First-principles data

TlMoO$_2$F$_3$ (Imma, #74) by r²SCAN+rVV10 → CBM effective mass 3.20 m_e
NiMn$_5$O$_4$(BO$_3$)$_2$ (Pmc2$_1$, #26) by r²SCAN+U → CBM effective mass 3.60 m_e
anti-bixbyite Ca$_3$N$_2$ by DFT (r2SCAN) → CBM effective mass 0.32 m_e
ErZn3P3 (P63/mmc) by DFT (r2SCAN) → CBM effective mass 0.49 m_e
NbV$_3$O$_{10}$ (P-4m2, #115) by r²SCAN+rVV10 → CBM effective mass 1.60 m_e
BaSn2I6 (R-3m) by r²SCAN+rVV10 → CBM effective mass 0.44 m_e
ZnGaON (Pmc2$_1$, #26) by DFT (r2SCAN) → CBM effective mass 0.18 m_e
CuAlF$_6$ (R-3, #148) by DFT (r2SCAN) → CBM effective mass 13.00 m_e